First-principles data

Q: What does r²SCAN+rVV10 give for Rb₃SbS₂F₄ (No. 156)?
A: The formation energy is -2.11 eV/atom.

Task: estimate the r2SCAN meta-GGA result for Si₂BON₃ (No. 31).
Answer: formation energy -1.62 eV/atom

Measurements on AlAsO4 (P3121) find a density of 3.25 g/cm³.
Task: estimate the r²SCAN0 result for AlAsO₄ (No. 82).
Answer: computed least direct gap 7.93 eV, density 2.80 g/cm³ and energy above competing phases 11 meV/atom

Task: estimate the HSE06 hybrid DFT result for Pm₂O₃ (No. 12) (remark: 4f levels left out).
Answer: computed band gap 5.24 eV

Q: What does r2SCAN meta-GGA give for HfS₃ (No. 11)?
A: The magnetic moment is 0.00 μB/atom.

Task: estimate the r2SCAN meta-GGA result for Cs₄Ag₂F₁₁ (No. 99).
Answer: formation energy -2.07 eV/atom

Task: estimate the r2SCAN meta-GGA result for rock salt CoH.
Answer: computed band gap 0.22 eV

Q: What does DFT (PBE) give for CaMgIn (Pnma)?
A: The shear modulus is 17 GPa and the Young's modulus is 43 GPa.

Q: What does HSEsol give for La₂BrCl₂ (No. 160)?
A: The magnetic moment is 0.08 μB/atom.

Q: What does r2SCAN meta-GGA give for ZnMn₂O₃ (No. 36)?
A: The density is 4.91 g/cm³, the energy above competing phases is 13 meV/atom and the cohesive energy is 4.54 eV/atom.

Q: What does r2SCAN meta-GGA give for LaVC₂ (No. 194) (NM calculation)?
A: The formation energy is -0.33 eV/atom.

Q: What does r2SCAN meta-GGA give for SrGe(BO₃)₂ (No. 148)?
A: The density is 4.26 g/cm³, the energy above competing phases is 14 meV/atom and the cohesive energy is 6.10 eV/atom.